Simulation summary

Sc2InN3 in P-3m1
functional: DFT-r2SCAN
volume: 12 Å³ per atom

SnPb3O4 in I4mm
functional: rev-vdW-DF2
lattice constant a: 5.628 Å
lattice constant c: 10.01 Å
density: 8.429 g/cm³
mean distance to the nearest neighbour: 2.266 Å
mean spacing of the layers: 5.003 Å

PtSi2C2Sn in Imm2, (010) surface, 9.7 Å film
functional: DFT-PBE
remark: doubtful: the gap is so narrow that the bands may be crossed or inverted
computed smallest direct gap: 0.092 eV

Ni2SbTe2 in P6_3/mmc, no. 194
functional: r2SCAN+rVV10
density of states within about 0.2 eV of the Fermi level: 0.443 states/eV per atom